Computed values

GGA-PBEsol predicts that O2W (P42/mnm, tetragonal) (cell parameters taken from PbO2) has a density of states within about 0.2 eV of the Fermi energy of 1.133 states/eV per atom.
GGA-PBE predicts that Na3Pb2 (C2/m, monoclinic) (remark: doubtful) has a density of states within about 0.2 eV of the Fermi energy of 0.296 states/eV per atom.
GGA-PBE predicts that HfTiC2 (Cmmm) has a density of states within about 0.2 eV of the Fermi energy of 0.250 states/eV per atom and a mean carrier speed at the Fermi energy of 5.863 10⁵ m/s.
r²SCAN gives TaW6 (I4/mmm, tetragonal) (remark: doubtful) a density of states within about 0.2 eV of the Fermi energy of 0.323 states/eV per atom.
DFT-LDA gives C40 TaSi2 (P6422) (-2.25% biaxial strain in the (11-20) plane, other dimensions held) a density of states within about 0.2 eV of the Fermi energy of 0.318 states/eV per atom.
PBEsol+D3(BJ) gives AuCu3Sn4 (P-3m1) a density of states within about 0.2 eV of the Fermi energy of 0.351 states/eV per atom.
GGA-PBEsol predicts that AgAsSe2 (R-3m, rhombohedral) (pressurized to 0.5 GPa) has a density of states within about 0.2 eV of the Fermi energy of 0.159 states/eV per atom and a mean carrier speed at the Fermi energy of 5.156 10⁵ m/s.
optB88-vdW gives HfTiGe2 (Pmma) a density of states within about 0.2 eV of the Fermi energy of 0.450 states/eV per atom.
DFT-LDA gives Mo2N4NbTi (Cm, monoclinic) a density of states within about 0.2 eV of the Fermi energy of 0.450 states/eV per atom.
GGA-PBEsol gives tetragonal Mo2B (I4/mcm) (+2% biaxial strain in the (001) plane, other dimensions held) a density of states within about 0.2 eV of the Fermi energy of 0.756 states/eV per atom, an E_strain of 19.62 meV atom⁻¹ and a mean biaxial stress (tension positive) of 12.90 GPa.
DFT-LDA gives As2BiCl2Ta (P-6m2, hexagonal) a density of states within about 0.2 eV of the Fermi energy of 0.520 states/eV per atom.
GGA-PBE predicts that Al2CNZr4 (P-3m1, trigonal) has a density of states within about 0.2 eV of the Fermi energy of 0.379 states/eV per atom.
GGA-PBE gives O4RuTi (Cmmm, orthorhombic) a density of states within about 0.2 eV of the Fermi energy of 0.689 states/eV per atom.
SCAN predicts that GeHgN2 (P3m1, trigonal) (remark: doubtful) has a density of states within about 0.2 eV of the Fermi energy of 0.132 states/eV per atom.
GGA-PBE predicts that SiGa (I-4m2) has a density of states within about 0.2 eV of the Fermi energy of 0.454 states/eV per atom and a mean carrier speed at the Fermi energy of 11.11 10⁵ m/s.
GGA-PBE predicts that RbC8 (P6/mmm) (+1% biaxial strain in the (0001) plane) has a density of states within about 0.2 eV of the Fermi energy of 0.245 states/eV per atom and a mean biaxial stress (tension positive) of 5.984 GPa.